Compound  Space group  System  Method  Remark  Result  expt.
MgGeN₂  P3m1, trigonal  neutral vacancy on the magnesium sublattice (VMg), 36 atoms per supercell  GGA-PBEsol  -  mean outward displacement of first-shell atoms from the defect site -0.004 Å; largest host-atom relaxation distance 0.066 Å  -
fcc Co  -  -  LDA  -  magnetic moment per atom 1.6 μ_B/atom  saturation moment per atom 1.75 μB (fcc, 0 K)
HfZrS₂Te₂  Pm, monoclinic  neutral zirconium antisite on the hafnium site (ZrHf) (site 2 of 2), 24-atom supercell, referenced to the pure elements  LAK  doubtful: it includes the strain energy of another functional's geometry  energy of formation -0.1 eV  -
CaIn₂O₄  Fd-3m, cubic  neutral vacancy on the calcium sublattice (VCa), 28 atoms per supercell  GGA-PBEsol  -  mean outward displacement of first-shell atoms from the defect site 0.109 Å; largest host-atom relaxation distance 0.122 Å  -